DFT results

PBE predicts that the (100) surface of PtNiGe2 in Pmn21 (3.6 Å film) has a surface formation energy of 0.87 J/m2.

SevenNet-0+D3(BJ) (machine-learned potential) predicts that zinc-blende cadmium selenide(1 1 0) surface in #216 (6.4 Å film) has a surface formation energy of 0.47 J/m2.

PBEsol gives HfMoO<sub>5</sub>(1 0 0) surface in #31 (9.6 Å film) a surface formation energy of 0.31 J/m2.

vdW-DF-C09 gives ordered Hf<sub>0.5</sub>Zr<sub>0.5</sub>O<sub>2</sub>(1 0 0) surface in #119 (6.0 Å film) (remark: doubtful: it includes the strain energy of another functional's geometry) a surface formation energy of 1.25 J/m2.

PBE+D3(BJ) gives stage-1 LiC<sub>6</sub>(10-10) surface (3.7 Å film) (remark: doubtful: it includes the strain energy of another functional's geometry) a surface formation energy of 3.87 J/m2.

PET-MAD-S 1.6 (machine-learned potential) gives TaNb<sub>2</sub>C<sub>3</sub>(10-10) surface in #164 (8.2 Å film) a surface formation energy of 3.50 J/m2.

SevenNet-0 (machine-learned potential) predicts that a (10-10)-oriented surface of indium nitride (InN) (9.2 Å film) has a surface formation energy of 1.11 J/m2.

r2SCAN predicts that hexagonal tantalum disilicide(0001) surface (11.0 Å film) (remark: doubtful: it includes the strain energy of another functional's geometry) has a surface formation energy of 2.51 J/m2.

PET-OMat-S (machine-learned potential) predicts that a (1 0 0)-oriented surface of yttrium nickel borocarbide (YNi<sub>2</sub>B<sub>2</sub>C) in #139 (3.5 Å film) has a surface formation energy of 1.99 J/m2.

PBEsol gives L12 Co<sub>3</sub>Pt(1 1 1) surface (6.2 Å film) a surface formation energy of 2.23 J/m2.

PW91 predicts that monoclinic lanthanum borate(0 1 0) surface (10.3 Å film) (remark: doubtful: it includes the strain energy of another functional's geometry) has a surface formation energy of 0.98 J/m2.

MACE-MPA-0 (machine-learned potential) predicts that Cu3Au-type TaIr<sub>3</sub>(1 1 1) surface (6.8 Å film) has a surface formation energy of 2.68 J/m2.

PET-OMat-S (machine-learned potential) predicts that Pd<sub>3</sub>Ag(1 0 0) surface in #139 (3.9 Å film) has a surface formation energy of 1.29 J/m2.

PBEsol predicts that wurtzite beryllium oxide(10-10) surface (9.3 Å film) has a surface formation energy of 1.52 J/m2.

SevenNet-0 (machine-learned potential) predicts that the (11-20) surface of TaNbC2 in P-6m2 (9.1 Å film) has a surface formation energy of 2.30 J/m2.

PET-OMAD-S (machine-learned potential) gives rock-salt cesium iodide(1 1 0) surface (13.5 Å film) a surface formation energy of 0.13 J/m2.

r2SCAN predicts that PdNiSi(0 1 0) surface in #38 (16.9 Å film) (remark: doubtful: it includes the strain energy of another functional's geometry) has a surface formation energy of 1.63 J/m2.

MACE-MPA-0 (machine-learned potential) predicts that ordered Sc<sub>0.5</sub>Al<sub>0.5</sub>N(0 0 1) surface in #141 (6.3 Å film) has a surface formation energy of 1.25 J/m2.

revPBE+D3(BJ) predicts that InBP<sub>2</sub>(11-20) surface in #160 (3.7 Å film) (remark: doubtful: it includes the strain energy of another functional's geometry) has a surface formation energy of 0.47 J/m2.

PBE gives a (1 0 0)-oriented surface of lanthanum tantalate (LaTaO<sub>4</sub>) in #119 (8.0 Å film) a surface formation energy of 0.39 J/m2.

PBEsol predicts that a (1 1 0)-oriented surface of tetra-auricupride (AuCu) (12.1 Å film) has a surface formation energy of 1.40 J/m2.

vdW-DF2 gives La<sub>3</sub>ScGe<sub>3</sub>(11-20) surface in #187 (9.4 Å film) (remark: doubtful: it includes the strain energy of another functional's geometry) a surface formation energy of 1.00 J/m2.

r2SCAN gives YCo<sub>2</sub>B<sub>2</sub>(1 0 1) surface in #139 (10.0 Å film) (remark: doubtful: it includes the strain energy of another functional's geometry) a surface formation energy of 2.64 J/m2.

PBE predicts that PtNi<sub>3</sub>(0 0 1) surface in #15 (5.5 Å film) has a surface formation energy of 2.07 J/m2.

Measurements on the (110) surface of ZnSe (F-43m) find a surface energy of 0.6 J/m² ((110) face, fracture energy, fracture experiments). revPBE+D3(BJ) predicts that a (1 1 0)-oriented surface of zinc selenide (ZnSe) (8.0 Å film) (remark: doubtful: it includes the strain energy of another functional's geometry) has a surface formation energy of 0.65 J/m2.

PET-OMAD-S (machine-learned potential) predicts that the (100) surface of beta-SbO2 in C2/c (8.7 Å film) has a surface formation energy of 1.28 J/m2.

MACE-MPA-0 (machine-learned potential) predicts that V<sub>2</sub>MnFe(1 1 0) surface in #123 (4.0 Å film) has a surface formation energy of 2.42 J/m2.

PET-OMAD-S (machine-learned potential) predicts that ZnGePAs(11-20) surface in #160 (5.9 Å film) has a surface formation energy of 0.73 J/m2.

PBE gives Al<sub>2</sub>CS(11-20) surface in #160 (3.5 Å film) a surface formation energy of 0.67 J/m2.

r2SCAN gives Al<sub>2</sub>NP(11-20) surface in #160 (5.2 Å film) (remark: doubtful: it includes the strain energy of another functional's geometry) a surface formation energy of 0.88 J/m2.

PBE gives ordered ScTa<sub>0.5</sub>Nb<sub>0.5</sub>O<sub>4</sub>(0 0 1) surface in #71 (10.3 Å film) (remark: doubtful: it includes the strain energy of another functional's geometry) a surface formation energy of 0.44 J/m2.

r2SCAN+D3(BJ) gives a (11-20)-oriented surface of cadmium sulfide (CdS) in #194 (7.6 Å film) (remark: doubtful: it includes the strain energy of another functional's geometry) a surface formation energy of 0.58 J/m2.